1. Hf5W3O19 (hafnium tungsten oxide) (P-1): DFT-r2SCAN crystal density 7.63 g/cm3, formation energy with respect to competing phases 38 meV atom⁻¹, cohesive energy per atom 7.16 eV atom⁻¹
2. Pd-Pt-In-Al compound Pd7PtIn2Al2 (Pm), (001) face: RPBE ΔE_O (RPBE) 1.69 eV, *CO adsorption energy ΔE from RPBE -0.81 eV, energy of adsorption of O minus that of CO using the Hammer–Hansen–Nørskov revised PBE (RPBE) functional 2.50 eV
3. BMn5Si3 (Cmc21): DFT-r2SCAN net magnetization 1.46 μB per atom
4. Co-Ni-Pt compound Co3Ni2Pt (C2): DFT-r2SCAN highest magnetic moment on any atom 2.08 μB, net magnetization 1.27 T, absolute value of the spin polarization at EF 54 %, magnetic energy difference ΔE = E_other − EFM (lowest-energy other order) 41 meV per magnetic atom
5. KBa7Hf8N16 (potassium barium hafnium nitride) (R-3m): DFT-r2SCAN computed energy gap 0.00 eV
6. Nb15MnC16 (niobium manganese carbide) (Im-3m): DFT-PBEsol formation energy per atom -0.54 eV atom⁻¹
7. InMoO2 (indium molybdenum oxide) (P21/m): r2SCAN+rVV10 formation energy per atom -1.59 eV atom⁻¹
8. Ga2GeMn3Pd2Rh4 (P21/m): DFT-r2SCAN formation energy per atom -0.61 eV atom⁻¹
9. Ti-Co compound Ti3Co2 (P4/mmm): DFT-r2SCAN cell volume per atom 14.1 Å^3/atom
10. Sc4InN5 (scandium indium nitride) (I4/m): DFT-r2SCAN shear elastic modulus 146 GPa, tensile modulus 355 GPa
11. As4Ba2Si (I-42d): r2SCAN+rVV10 net magnetization 0.00 μB per atom
12. Hf3Mo6C8 (hafnium molybdenum carbide) (P-31m): DFT-r2SCAN net magnetization 0.00 μB per atom